{"compound": "Pd₅Al₂(0 0 1) slab", "space_group": "C2/c, monoclinic", "system": "10.7 Å film", "method": "hybrid DFT (HSE06)", "calculated electronic band gap [eV]": 0.00}
{"compound": "tantalum diboride", "space_group": "P3̄m1, trigonal", "system": "Rh_Ta, 1 in 18", "method": "r²SCAN+SOC", "substitution energy [eV]": 1.52}
{"compound": "Hf₃MnN", "space_group": "Cmcm, orthorhombic", "method": "r²SCAN+rVV10", "electronic DOS in a window of about ±0.4 eV centered on the Fermi energy [states/eV per atom]": 0.792}
{"compound": "YMn₂PN", "space_group": "Cmcm, orthorhombic", "method": "DFT (r2SCAN)", "formation energy [eV/atom]": -1.06}
{"compound": "TaNb₄W₅", "space_group": "P4/mmm, tetragonal", "system": "V_W⁰ (site 1 of 3), 40-atom cell", "method": "DFT (r2SCAN)", "average outward displacement of the defect's nearest neighbors [angstrom]": -0.029, "maximum displacement of a host atom from its unrelaxed position [angstrom]": 0.034}
{"compound": "Sr₂Ni₄GeSi", "space_group": "P3̄m1, trigonal", "system": "V_Ni⁰ (next to 3 Ni and 3 Si), 32-atom cell", "method": "hybrid DFT (HSE06)", "electronic DOS in a window of about ±0.4 eV centered on the Fermi energy [states/eV per atom]": 0.429}
{"compound": "B2 ZrCo", "space_group": "Pm-3m", "method": "DFT (r2SCAN)", "remark": "not the ground state", "electronic DOS in a window of about ±0.4 eV centered on the Fermi energy [states/eV per atom]": 0.586, "spin polarization near the Fermi level [%]": 59.73, "maximum spin magnetic moment on a single atom [μB]": 1.485}
{"compound": "Ag₂CdSiSeTe₃", "space_group": "Cm, monoclinic", "system": "Te_Se⁰, 32-atom cell, from the pure elements", "method": "DFT (r2SCAN)", "formation enthalpy [eV]": 0.44}
{"compound": "ScNi₂Al", "space_group": "Fm3̄m, cubic", "system": "Zn_Ni, 1 in 16", "method": "DFT (r2SCAN)", "electronic DOS in a window of about ±0.4 eV centered on the Fermi energy [states/eV per atom]": 0.577}
{"compound": "AgCuIn₂TeS₃", "space_group": "Cm, monoclinic", "method": "DFT (r2SCAN)", "formation energy [eV/atom]": -0.53}
{"compound": "Ba₅P₄", "space_group": "Cmce, orthorhombic", "system": "La_Ba (14-fold site), 1 in 20", "method": "r²SCAN+D4", "calculated largest eigenvalue gap in the neighborhood of the Fermi level [eV]": 0.652, "calculated occupied-unoccupied gap [eV]": 0.317}
{"compound": "CrFe₃Sb₄", "space_group": "P3̄m1, trigonal", "system": "Bi_Sb (next to 3 Cr and 3 Fe), 1 in 16", "method": "DFT-PBEsol", "substitution energy [eV]": 0.75}